Compound  Case  Method  Remark  Mo 3d5/2 core-electron binding energy (CEBE) from EF on a scale anchored to one measured line [eV]  EB(Mo 3d5/2) − EB(substrate Mo 3d5/2) [eV]  Initial-state term of ΔEB(Mo 3d5/2) relative to the substrate line [eV]  Mo 3d5/2 XPS shift due to final-state effects, measured from the substrate's own peak [eV]
bare Mo(110)  surface Mo atom (bonded to 10 Mo, and to F of the adsorbate; 0.1 Å above the adsorbate-free surface's top heavy atom; one of 5 alike) beside reacted SiF4 (split into F3Si (on Mo) and F (on Mo)), coverage 0.89 per nm²  r²SCAN ΔSCF on r²SCAN+rVV10 geometries  its lab check passed, but had no case like this; other products may be lower  227.85  -0.05  0.09  -0.14